DFT results

Task: estimate the detailed balance with unit sticking on r2SCAN+rVV10//rev-vdW-DF2 result for SiClI₃ on tetragonal WSi₂(112) with Si termination (remark: the same calculation in rev-vdW-DF2 missed its lab check on binding energies; an adsorbate has partly split).
Answer: log10(k_des/s⁻¹) at 200 °C 6.2, log10(k_des/s⁻¹) at 300 °C 8.0 and log10(k_des/s⁻¹) at 400 °C 9.2

Q: What does r2SCAN meta-GGA give for Hf on Si's site next to interstitial H in alpha-quartz SiO2 [P3221] (charge +1, atom: O with 1 H at 1.00 Å, 1 Si at 1.71 Å and 1 Hf at 2.09 Å, 1.0 Å from the defect)?
A: The ground-state Bader charge of O is -1.46 e and the change in O Bader charge relative to the perfect crystal is 0.16 e.

Q: What does RPBE at r2SCAN's lattice give for Hf(Zr)–Hᵢ in baddeleyite (zirconia) (charge state +1, C1 symmetry)?
A: The hydrogen–oxygen bond distance in the defect center is 0.983 angstrom and the d(H···O) from the defect H to the closest acceptor it faces is 1.961 angstrom.

Task: estimate the harmonic transition-state theory on r2SCAN+rVV10//rev-vdW-DF2 result for the reaction Ti(CH3)* → Ti* + CH3* on Si-terminated TiSi(210) (axes b < c < a) (remark: the same calculation in rev-vdW-DF2 missed its lab check on barriers).
Answer: base-10 logarithm of the forward reaction rate constant in s⁻¹ at 200 °C 2.4, base-10 logarithm of the forward reaction rate constant in s⁻¹ at 300 °C 4.3, base-10 logarithm of the forward reaction rate constant in s⁻¹ at 400 °C 5.7 and 300 °C reverse rate constant per site at unit coverages, log10(k/s⁻¹) 11.0

Q: What does rev-vdW-DF2 give for H₂ adsorbed on the Ru(0001) surface precovered with 6.9 × 10^14 CH₃/cm² (slab area 1.02 × 10⁻¹⁴ cm² per cell)?
A: The shortest H–Ru bond length between adsorbate and surface is 1.73 angstrom and the d_H–H of the adsorbed species is 0.93 angstrom.

Task: estimate the RPBE at r2SCAN's lattice result for Y(Hf)–Hᵢ in zircon-type hafnium silicate (charge state 0, C1 symmetry).
Answer: hydrogen–oxygen bond distance in the defect center 1.002 angstrom and d(H···O) from the defect H to the closest acceptor it faces 1.83 angstrom

Task: estimate the RPBE//rev-vdW-DF2 result for *C₂H₆ → *C₂H₅ + *H on Al₃Ta(110) (Al-terminated) (remark: not checked against measurements).
Answer: ΔE_rxn (species adsorbed separately) 0.74 eV

Q: What does r2SCAN molecular dynamics give for one impact of a neutral 15 eV He atom on bare W(100) (incident along the normal, on a line that passes 1.81 Å from W at the top and 1.89 Å from W at the top, slab at 0 K, depths below the host's highest atom, negative above it) (remark: one trajectory, not a mean)?
A: The lattice kinetic energy of the slab at time 16.3 fs is 0.08 eV, the lattice kinetic energy of the slab at time 19.9 fs is 0.27 eV, the lattice kinetic energy of the slab at time 46.5 fs is 1.18 eV, the lattice kinetic energy of the slab at time 56.4 fs is 1.75 eV, the lattice kinetic energy of the slab at time 124.6 fs is 2.24 eV and the lattice kinetic energy of the slab at time 195.7 fs is 3.81 eV.

Q: What does LAK on r2SCAN geometries give for an O atom (neighbours Ga at 1.95 Å (which has 4 O), In at 2.12 Å (4 O), In at 2.18 Å (5 O), In at 2.41 Å (4 O); 2.93 Å from the defect) at an O vacancy (charge +1; the missing O was bonded to 2 In and 1 Ga; nearest metals In at 2.1 Å, In at 2.2 Å, Ga at 3.0 Å, In at 3.2 Å and Ga at 3.5 Å) in amorphous InGaZnO₄ (a-InGaZnO₄) (remark: not checked against measurements; a learned potential made the glass; it may ionize in a larger cell; this form is never the stable one in HSE06)?
A: The ¹⁷O isotropic hyperfine coupling constant is -142 MHz, the ¹⁷O hyperfine principal value (smallest in magnitude) is -128 MHz, the principal value of A(¹⁷O) with the second-largest magnitude is -129 MHz and the largest-magnitude principal value of the ¹⁷O hyperfine tensor is -168 MHz.

Q: What does r2SCAN meta-GGA give for an O atom (bonded to 2 Ga and 1 Zn at 1.86 to 1.97 Å) in amorphous In-Ga-Zn oxide (In:Ga:Zn = 2:1:2) (defect-free, quenched sample 1) (remark: such values missed their lab check; a learned potential made the glass)?
A: The ¹⁷O NMR quadrupolar coupling parameter C_Q is -2.60 MHz and the EFG asymmetry parameter η is 0.59.

Q: What does DFT (PBEsol) give for diffusion of Zn along the Σ9 (221)[11̄0] symmetric tilt grain boundary of fcc Cu (remark: the same calculation in r2SCAN missed its lab check)?
A: The energy barrier for migration along [11̄0] of the pair formed by Zn on a Cu site and a Cu vacancy is 0.48 eV, the energy barrier for migration along [114̄] of the pair formed by Zn on a Cu site and a Cu vacancy is 0.48 eV, the Zn interstitial(cy) migration barrier along [11̄0] is 0.34 eV and the Zn interstitial(cy) migration barrier along [114̄] is 0.49 eV.

Q: What does LAK give for YMgTl [No. 189] (r2SCAN-relaxed structure)?
A: The resistivity–mean free path product for transport along a, constant-λ approximation is 170 ×10⁻¹⁶ Ω m², the ρλ along the c axis at constant λ is 58.8 ×10⁻¹⁶ Ω m² and the ρ·λ (constant-MFP model, with ρ taken as 3/Tr σ) is 104 ×10⁻¹⁶ Ω m².